HSE06 gives the (11-20) facet of magnesium beryllium phosphide (MgBe<sub>2</sub>P<sub>2</sub>) (space group P-3m1, No. 164) (d<sub>slab</sub> = 12.7 Å) an ionization energy of 5.05 eV.